{"compound": "magnesium titanate (0001) on bismuth telluride (0001)", "method": "r2SCAN+rVV10", "work of interfacial separation [J/m²]": 0.350, "minimum distance across the interface d_min [Å]": 3.05, "dipole potential step across the interface [eV]": 0.304}